First-principles data

YPrO2 in R-3m
functional: TM
density of states within about 0.2 eV of the Fermi level: 0.641 states/eV per atom
mean Fermi velocity: 1.317 10⁵ m/s
spin polarisation near the Fermi level: 69.49 %
largest spin moment on one atom: 1.900 μB

cubic perovskite ZrCaO3
functional: rigid-ion Morse (force field)
remark: without LO-TO splitting
highest zone-center phonon frequency: 926 cm-1

RhMo in Cmmm
functional: GGA-PBEsol
remark: doubtful: it relaxed to a cell whose proportions differ from the given one's by over 8%
density of states within about 0.4 eV of the Fermi level: 0.629 states/eV per atom

AgPtEuGe2 in I-4m2
functional: r²SCAN
remark: not the ground state
theoretical band gap: 0.0 eV

ordered Sc0.4In0.4Ga0.2N in R-3m
functional: GGA-PBEsol
static dielectric constant: 43

Au3AgPd4 in R-3m
functional: RPA@r2SCAN
formation energy: -0.1 eV/atom

Ga2Ru in Fddd, at p = 3 GPa
functional: HSEsol
theoretical band gap: 0.6 eV
expt.: Ga2Ru (Fddd) at ambient pressure: band gap = 0.42 eV

Ga2CuRh4Cr in P4/mmm, at p = 5 GPa
functional: r²SCAN
lattice constant a: 4.173 Å
lattice constant c: 5.963 Å
density: 10.66 g/cm³
mean distance to the nearest neighbour: 2.564 Å
shortest distance from Cu to its first shell of neighbours: 2.566 Å
longest distance from Cu to its first shell of neighbours: 2.566 Å

cubic ZnS, +2% [001] uniaxial strain, lateral dimensions fixed
functional: r²SCAN
lowest optical phonon at the zone centre (negative if imaginary): 262.8 cm⁻¹
mean electronic relative permittivity: 5.433
long-wavelength refractive index (mean over directions): 2.331
birefringence (extraordinary less ordinary index): 0.016
expt.: unstrained ZnS (sphalerite, F-43m): refractive index = 2.368 (visible); unstrained ZnS (wurtzite, P63mc): size of the birefringence = 0.004 (single crystal, at 1400 nm); unstrained ZnS (zincblende, F-43m): electronic permittivity = 5

CoIn2 in I4/mcm
functional: PET-OMat-S (machine-learned potential)
bulk modulus: 70 GPa

HgLiBr3 in C2/m, (001) plane strained biaxially by +0.5%
functional: CHGNet 0.3.0+D3(BJ) (machine-learned potential)
volume: 29 Å³/atom

NbSc4Te4 in C2/m
functional: PET-MAD-S 1.6 (machine-learned potential)
lowest optical phonon at the zone centre (negative if imaginary): 57.56 cm⁻¹